Simulation summary

Task: estimate the M05 result for Sr2CaO3 (P-3m1).
Answer: calculated E_gap 6.12 eV